DFT results

ωB97M-V/SMD//B3LYP-D4 predicts that Ge-Si bond rupture by the OH⁻ anion in aqueous media for the native-oxide-capped SiGe cluster model Ge(OSiH$_3$)$_3$-SiH$_3$ (explicit solvation by 3 further H2O, 1 mol dm⁻³ etchant, by an associative mechanism) (remark: this method missed its lab check; the change with temperature is unreliable; ωB97M-V's barriers for Ge and SiGe are far above those from measured etch rates) has a ΔG‡ at 80 °C (maximum rise in G from the reactants or any prior minimum) of 105.5 kJ/mol and a base-10 logarithm of the per-bond Eyring rate in s⁻¹ at 80 °C and an etchant concentration of 1 mol L⁻¹ of -2.7.
ωB97M-V/SMD//B3LYP-D4 predicts that the aqueous cleavage of the B-O bond of B(OH)2-OPO(OH)2 (a cluster model of borophosphosilicate glass) by OH⁻ (explicit solvation by 3 further H2O, 1 mol dm⁻³ etchant, by an associative mechanism) (remark: this method missed its lab check; the change with temperature is unreliable) has a ΔG‡ at 80 °C (maximum rise in G from the reactants or any prior minimum) of 24.5 kJ/mol and a base-10 logarithm of the per-bond Eyring rate in s⁻¹ at 80 °C and an etchant concentration of 1 mol L⁻¹ of 9.2.
ωB97M-V/SMD//B3LYP-D4 gives the aqueous cleavage of the Sn-O bond of Sn(OH)3-OGa(OH)2(H2O) (a cluster model of an oxide of In, Ga, Zn or Sn, such as IGZO or ITO) by H2O2 (keeping its O-O bond) (extra explicit waters: 3, etchant: 1 M, path: new group binds to the metal first) (remark: this method missed its lab check; the change with temperature is unreliable; the metal has fewer neighbors than in many solids, so may react far more easily than its film; the metal may hold too few waters; ωB97M-V's barriers on metals are below measured ones; forms with a further bridge, which can be much lower, were left out) a ΔG‡ at 80 °C (maximum rise in G from the reactants or any prior minimum) of 53.2 kJ/mol and a base-10 logarithm of the per-bond Eyring rate in s⁻¹ at 80 °C and an etchant concentration of 1 mol L⁻¹ of 5.0.
ωB97M-V/SMD//B3LYP-D4 predicts that the NH$_3$-facilitated splitting of the Si–N linkage of Si(NHSiH$_3$)$_2$(OH)-NHSiH$_3$ (a molecular model of silicon nitride) by water in aqueous media (explicit solvation by 3 further H2O, 1 mol dm⁻³ etchant, by an associative mechanism) (remark: this method missed its lab check; the change with temperature is unreliable; ωB97M-V's Si-N barriers are far below those from measured etch rates) has a ΔG‡ at 80 °C (maximum rise in G from the reactants or any prior minimum) of 83.3 kJ/mol and a base-10 logarithm of the per-bond Eyring rate in s⁻¹ at 80 °C and an etchant concentration of 1 mol L⁻¹ of 0.5.